First-principles data

NbSnSeTe₃ (space group P3m1) was studied in rVV10 (remark: doubtful: two programs disagree under rVV10), where its density of states N(E) averaged over approximately EF ± 0.2 eV equals 0.900 states/eV per atom. Within PBEsol, AuAg₂Sn (space group I-4m2) is found to have a density of states N(E) averaged over approximately EF ± 0.2 eV of 0.237 states/eV per atom, a Fermi velocity averaged over the Fermi surface of 9.392 10⁵ m/s, an arithmetic mean of the Voigt and Reuss shear moduli of 21.03 GPa, an E_Hill of 59.23 GPa, a single-crystal elastic constant C11 of 131.7 GPa and a single-crystal elastic constant C12 of 81.89 GPa. AgCu (space group P6₃/mmc) (at the lattice parameters of SnCu) was studied in HSE06, where its density of states N(E) averaged over approximately EF ± 0.2 eV equals 0.237 states/eV per atom and its Fermi velocity averaged over the Fermi surface equals 10.41 10⁵ m/s. V₂ZnN (space group R-3m) (at the lattice parameters of Ti₂ZnN) was studied in PBEsol, where its density of states N(E) averaged over approximately EF ± 0.2 eV equals 0.654 states/eV per atom, its Fermi velocity averaged over the Fermi surface equals 2.894 10⁵ m/s, its orientationally averaged unscreened plasma frequency equals 3.731 eV, its Drude ħω_p (ab-plane component) equals 3.495 eV, its unscreened plasma frequency along c equals 4.162 eV and its direction-averaged resistivity scaling figure of merit (ρ0λ) equals 12.24 10⁻¹⁶ Ω m². Au₅Ag (space group P-6m2) was studied in PBEsol, where its density of states N(E) averaged over approximately EF ± 0.2 eV equals 0.296 states/eV per atom, its orientationally averaged unscreened plasma frequency equals 8.433 eV, its Drude ħω_p (ab-plane component) equals 8.840 eV, its unscreened plasma frequency along c equals 7.552 eV, its direction-averaged resistivity scaling figure of merit (ρ0λ) equals 8.756 10⁻¹⁶ Ω m² and its ab-plane ρ × λ equals 7.894 10⁻¹⁶ Ω m². HfTaGaC (space group P-3m1) (-1% isotropic strain within the (11-20) plane) was studied in HSE06, where its density of states N(E) averaged over approximately EF ± 0.2 eV equals 0.241 states/eV per atom, its strain energy Es equals 3.636 meV per atom and its mean in-plane stress (negative in compression) equals -3.933 GPa. Within rMS-RPBEl, LaPtSn (space group P-6m2) (-3.6% isotropic strain within the (11-20) plane) is found to have a density of states N(E) averaged over approximately EF ± 0.2 eV of 0.449 states/eV per atom, a Fermi velocity averaged over the Fermi surface of 4.698 10⁵ m/s and a mean in-plane stress (negative in compression) of -4.344 GPa. Nb₃Mo₂Ru (space group P4/mmm) (at the lattice parameters of V₃Mo₂Ru) was studied in PBEsol, where its density of states N(E) averaged over approximately EF ± 0.2 eV equals 0.567 states/eV per atom, its orientationally averaged unscreened plasma frequency equals 6.889 eV, its Drude ħω_p (ab-plane component) equals 7.348 eV, its unscreened plasma frequency along c equals 5.864 eV, its direction-averaged resistivity scaling figure of merit (ρ0λ) equals 7.578 10⁻¹⁶ Ω m² and its ab-plane ρ × λ equals 6.782 10⁻¹⁶ Ω m². Within HSE06, HfZrNiSi₃ (space group Amm2) (at the lattice parameters of HfTiNiSi₃) is found to have a density of states N(E) averaged over approximately EF ± 0.2 eV of 0.434 states/eV per atom. NbSi₄C₂Ge₃ (space group Imm2) was studied in GFN1-xTB (tight binding), where its density of states N(E) averaged over approximately EF ± 0.2 eV equals 0.805 states/eV per atom. Within r2SCAN, TiPd₄ (space group I4/m) is found to have a density of states N(E) averaged over approximately EF ± 0.2 eV of 0.943 states/eV per atom, an orientationally averaged unscreened plasma frequency of 2.728 eV, a Drude ħω_p (ab-plane component) of 2.698 eV, an unscreened plasma frequency along c of 2.788 eV, a direction-averaged resistivity scaling figure of merit (ρ0λ) of 14.90 10⁻¹⁶ Ω m² and an ab-plane ρ × λ of 16.15 10⁻¹⁶ Ω m². Within HISS, HfPdAgGa (space group F-43m) (at the lattice parameters of HfPdCuGa) is found to have a density of states N(E) averaged over approximately EF ± 0.2 eV of 0.234 states/eV per atom and a Fermi velocity averaged over the Fermi surface of 7.141 10⁵ m/s. ScCu₄In (space group F-43m) (uniaxial strain ε = +2.4% along [001]) was studied in r2SCAN, where its density of states N(E) averaged over approximately EF ± 0.2 eV equals 0.099 states/eV per atom, its strain energy Es equals 3.661 meV per atom and its uniaxial stress (+ tensile, − compressive) equals 3.376 GPa. Within PBEsol, WMoPt₂ (space group Cmmm) is found to have a density of states N(E) averaged over approximately EF ± 0.2 eV of 0.794 states/eV per atom, a Fermi velocity averaged over the Fermi surface of 3.885 10⁵ m/s, an arithmetic mean of the Voigt and Reuss shear moduli of 161.8 GPa, an E_Hill of 414.4 GPa, an orientationally averaged unscreened plasma frequency of 5.914 eV and a direction-averaged resistivity scaling figure of merit (ρ0λ) of 7.912 10⁻¹⁶ Ω m². CuInSn (space group F-43m) was studied in HSE12, where its density of states N(E) averaged over approximately EF ± 0.2 eV equals 0.301 states/eV per atom and its Fermi velocity averaged over the Fermi surface equals 13.55 10⁵ m/s. Within HISS, Zr₂CoSi₂ (space group C2/m) (uniaxial strain ε = -0.8% along [010]) is found to have a density of states N(E) averaged over approximately EF ± 0.2 eV of 0.415 states/eV per atom, a strain energy Es of 0.777 meV per atom and a uniaxial stress (+ tensile, − compressive) of -1.883 GPa. Within PBEsol, LaInSiSn (space group Pmmm) (at the lattice parameters of LaInGaSn) is found to have a density of states N(E) averaged over approximately EF ± 0.2 eV of 0.520 states/eV per atom, an orientationally averaged unscreened plasma frequency of 6.620 eV and a direction-averaged resistivity scaling figure of merit (ρ0λ) of 10.67 10⁻¹⁶ Ω m². C40 VSi₂ was studied in SCAN+rVV10, where its density of states N(E) averaged over approximately EF ± 0.2 eV equals 0.543 states/eV per atom. Ca₂PdNiZn (space group Imm2) ((001) biaxial strain, ε∥ = +3%, ε⊥ = 0) was studied in HSE06, where its density of states N(E) averaged over approximately EF ± 0.2 eV equals 0.362 states/eV per atom, its strain energy Es equals 14.56 meV per atom and its mean in-plane stress (negative in compression) equals 3.492 GPa. Within r2SCAN+SOC, Ta₃TiRh₂ (space group P4mm) is found to have a density of states N(E) averaged over approximately EF ± 0.2 eV of 0.803 states/eV per atom. InGa₂PSb₂ (space group P3m1) was studied in HSE06, where its density of states N(E) averaged over approximately EF ± 0.2 eV equals 0.047 states/eV per atom. LaHfAs (space group P4/nmm) was studied in HSEsol, where its density of states N(E) averaged over approximately EF ± 0.2 eV equals 0.543 states/eV per atom, its arithmetic mean of the Voigt and Reuss shear moduli equals 41.49 GPa, its E_Hill equals 107.9 GPa, its single-crystal elastic constant C11 equals 139.1 GPa, its single-crystal elastic constant C12 equals 81.72 GPa and its single-crystal elastic constant C13 equals 54.18 GPa. Y₂RuSi (space group P4/mmm) (at the lattice parameters of Y₂RuAl) was studied in revTPSS, where its density of states N(E) averaged over approximately EF ± 0.2 eV equals 0.477 states/eV per atom and its Fermi velocity averaged over the Fermi surface equals 5.495 10⁵ m/s. Within HISS, TiNb₂MoN₄ (space group Pmm2) is found to have a density of states N(E) averaged over approximately EF ± 0.2 eV of 0.086 states/eV per atom.